Simulation summary

Crystal & Method & Remark & Adatom adsorption energy, E_ads = E(slab+atom) − E(slab) − E(atom) [eV] \\
\hline
single tungsten adatom on the (100) surface of copper with quarter-monolayer carbon coverage & PBEsol & the same calculation in r2SCAN+rVV10 missed its lab check on metal adatoms; a lower site may have been missed; the adatom is metastable, as it's lower once it enters or rearranges the surface; functionals disagree on its spin; the added element's arrangement is assumed & -5.617 \\